First-principles data

Crystal, Symmetry, Method, Result, measured
Al7C3N3, P6_3mc, r2SCAN, ρ 3.09 g/cm^3; energy above the lowest-energy combination of other phases 71 meV atom⁻¹; E_coh 5.60 eV atom⁻¹, "density 3.102 g/cm³ (X-ray density, X-ray diffraction)"
Hf2Ir, Fd-3m, r2SCAN, net spin moment 0.00 μB per atom, -
SrThV2O8, I-4m2, r2SCAN, E_f -3.24 eV atom⁻¹, -
NaAuSn, Imm2, r2SCAN, E_f -0.38 eV atom⁻¹, -
Y2TeSe2 (0 1 3), Pnma, r2SCAN+rVV10, surface energy per unit area 0.67 J/m^2, -
Ru3WSi2, P4/mmm, r2SCAN, shear modulus G 144 GPa; modulus of elasticity in tension 372 GPa, -
Ca2AsI, R-3m, HSE06, calculated lowest direct bandgap 2.64 eV; ρ 3.74 g/cm^3; energy above the lowest-energy combination of other phases -37 meV atom⁻¹, -
Ta2SbO6F, Imma, r2SCAN+rVV10, ρ 7.08 g/cm^3; energy above the lowest-energy combination of other phases 165 meV atom⁻¹; E_coh 6.34 eV atom⁻¹, -